Simulation summary

LaMg2Ir (Cmcm) by r2SCAN -> ⟨q_Bader⟩(La) 1.22 e, ⟨q_Bader⟩(Mg) 1.11 e, ⟨q_Bader⟩(Ir) -3.44 e
K2NiTeO6 (R3) by r2SCAN+U -> CBM effective mass 3.80 m_e
Pr3AsS5Cl2 (Cc) by r2SCAN shifted to the HSE06 gap -> long-wavelength refractive index 2.42, high-frequency dielectric constant 5.87, n(589 nm) 2.56, birefringence in the long-wavelength limit 0.039, Δn at 589 nm 0.058, Abbe number (νd) 13
OsU2C2 (I4/mmm) by r2SCAN -> magnitude of the spin contribution to the uranium magnetic moment in the presence of SOC 0.78 μ_B